DFT results

- C14H4S12 (space group P-1), +2.4% biaxial strain in the (010) plane, other dimensions held: rVV10 theoretical band gap 1.1 eV